Calculated properties

Compound & Theory & Smallest bond length between Mo of the adsorbate and Si of the surface [Å] & Nearest-neighbor distance from adsorbate Mo to surface Mo [Å] & Smallest bond length between N of the adsorbate and Mo of the surface [Å] & Maximum Mo–C bond distance in the adsorbate [Å] & Maximum Mo–N bond distance in the adsorbate [Å] & Maximum C–N bond distance in the adsorbate [Å] \\
\hline
Mo(CH3NCH2)(N(CH3)2) adsorbed on Mo/Si-terminated tetragonal MoSi2(110) & rev-vdW-DF2 & 2.32 & 2.96 & 2.20 & 2.51 & 2.11 & 1.47 \\